Simulation summary

[r2SCAN] iron cobalt germanide (Fe₅Co₄Ge) (Cmmm, No. 65), (1 0 0) facet: work function φ = 4.8 eV
[r2SCAN, harmonic] hafnium vanadium oxide (HfV₄O₁₂) (P2₁, No. 4): lowest zone-center optical phonon frequency from r2SCAN (imaginary modes shown as negative) = 45 cm⁻¹, r2SCAN maximum zone-center phonon frequency without the nonanalytic correction = 1044 cm⁻¹, lowest r2SCAN vibrational frequency among modes that double the unit cell (negative for an imaginary mode) = 23 cm⁻¹, largest imaginary phonon frequency (r2SCAN, given as negative, 0 if none) = 0 cm⁻¹, maximum phonon frequency (r2SCAN) = 1052 cm⁻¹, ⟨ωph⟩ (r2SCAN) = 406 cm⁻¹
[PBEsol] HfNb4C3NH (Cm), (10-1) surface: surface formation energy = 2.4 J m-2
[G0W0 from HSE06] promethium nitride (PmN) (Fm3̄m, No. 225), start: HSE06 (remark: 4f levels left out): min. Eg^dir (G0W0, HSE06 start) = 1.05 eV, minimum direct gap minus fundamental gap (G0W0 on HSE06) = 0.16 eV
[r2SCAN] rhenium aluminum germanide (ReAlGe) (I4mm, No. 107), (0 0 1) facet (remark: may be polar): surface formation energy = 2.1 J m-2
[r2SCAN+rVV10] RbScTe2 (R-3m): modulus of elasticity in shear = 21 GPa, Young's modulus E = 52 GPa
[r2SCAN] CrSi2-type WAl2 (P6222): mass density = 8.67 g/cc, cohesive energy = 5.07 eV/atom, density of states at the Fermi level = 0.726 per eV per atom
[r2SCAN] orthorhombic SnZnN₂ (Pna2₁, No. 33): mass density = 6.54 g/cc, cohesive energy = 3.67 eV/atom
[HSE06] K₉Cs₃B₂₄O₄₀Br₄ (Cm, No. 8): calculated band gap in the presence of spin-orbit coupling = 6.32 eV
[r2SCAN] MgB₂C₂ (Cmce, No. 64): mass density = 2.45 g/cc, decomposition energy (negative if stable) = -111 meV atom⁻¹, cohesive energy = 6.08 eV/atom
[r2SCAN+rVV10] NaLiZnGeO4 (I-4): heat of formation = -1.9 eV/atom
[r2SCAN+U] beryllium cobalt oxide (BeCo₃₅O₃₆) (Pm, No. 6): maximum atomic magnetic moment μ_max = 2.46 Bohr magnetons, magnetization = 0.00 T, energy gain of the FM state over the most stable alternative spin configuration = -56 meV per magnetic atom
[r2SCAN] (0 0 1) HgCuSi₃P₅ surface (C2, No. 5) (remark: may be polar): surface formation energy = 0.8 J m-2
[r2SCAN] zirconium lead tin carbide (Zr₃PbSnC₂) (P2/m, No. 10): magnetization M = 0.0 μ_B/atom
[HSE06] Ga₂ZnCuNi₅As (R3m, No. 160): calculated band gap = 0.0 eV
[r2SCAN] intermetallic ZrTaCo₄ (F4̄3m, No. 216): average volume per atom = 13 A^3/atom
[r2SCAN] zinc manganese vanadium oxide (Zn₇MnV₁₆O₄₈) (C2/m, No. 12), (1 1 1) facet (remark: may be polar): surface formation energy = 0.6 J m-2
[r2SCAN] lanthanum copper antimonide (La₄CuSb₄) (P4₂/nmc, No. 137): heat of formation = -1.3 eV/atom
[r2SCAN] FeSi-type RuSi (P2₁3, No. 198): average volume per atom = 13 A^3/atom
[r2SCAN] Y₄N₂Te₃ (C2/m, No. 12): average volume per atom = 25 A^3/atom
[r2SCAN] NbFeSb (Pnma): modulus of elasticity in shear = 48 GPa, Young's modulus E = 128 GPa
[r2SCAN] ordered Hf₀.₂₅Ti₀.₇₅N (Pm3̄m, No. 221): calculated band gap = 0.0 eV
[r2SCAN] intermetallic W₂ReRh₃ (P2/c, No. 13): average volume per atom = 14 A^3/atom
[r2SCAN+U] cobalt aluminum oxide (CoAl₃O₆) (R3, No. 146): average volume per atom = 9 A^3/atom